Ba2Ir2SnSi (P4mm), neutral Ir vacancy, 24-atom cell, from the pure elements by PBEsol -> defect formation enthalpy ΔHf 1.1 eV
RuMgLi₂O₄ (P2/m, monoclinic), neutral v_Ru defect, 32-atom cell, from the pure elements by HSE06 (remark: doubtful: it includes the strain energy of another functional's geometry) -> defect formation enthalpy ΔHf 5.3 eV